DFT results

BaLa$_{2}$ZnS$_{5}$ (I4/mcm, tetragonal), Y dopant on a La site, 1 in 8 by HSE06 => calculated maximum gap around the Fermi energy 2.268 eV, calculated energy gap between occupied and unoccupied states 2.268 eV
ScSbSe$_{3}$, Ge dopant on a Sb site in a sheet, 1 in 4 by HSE06 (remark: doubtful) => WF 6.1 eV
ordered MgSe$_{0.5}$S$_{0.5}$ (Fmm2, orthorhombic) by HSE06 => Hill shear modulus 9.98 GPa, Hill Young's modulus E$_{H}$ 27.65 GPa, ΔH$_{mix}$ relative to MgSe (I$\bar{4}$3m) and MgS (I$\bar{4}$3m) 2.495 meV per atom, Poisson's ratio from the Hill-averaged bulk and shear moduli 0.385, isotropic aggregate V$_{P}$ 4.958 km s⁻¹, S-wave velocity of the polycrystalline material 2.147 km s⁻¹
CaRhAsF (P4/nmm, tetragonal), (101) face, 10.8 Å film by HSE06 (remark: doubtful) => WF 4.1 eV